| Compound | Symmetry | Functional | Remark | Energy of mixing from SeO2 and TeO2 in the P42/mbc structure [meV/atom] |
|---|---|---|---|---|
| monoclinic O16Se3Te5 | Pm | r2SCAN+D3(BJ) | doubtful: the cell and its end members may not have kept one structure | -5.945 |